First-principles data

With B3LYP-D4/C-PCM, we obtain for the second transition state in the aqueous oxidation of the Si-Si bond of SiH(OSiH3)2-SiH3 (a cluster model of silicon's native oxide) by H2O2 with NH3 (3 further explicit waters, etchant at 1 mol/L, its parts already together, multistep oxidation; at this point: Si-O forms, Si-Si breaks, O-O breaks and H transfer) a Si-Si distance (bond to the leaving group) of 2.443 Å and a magnitude of the imaginary frequency of 461 cm-1.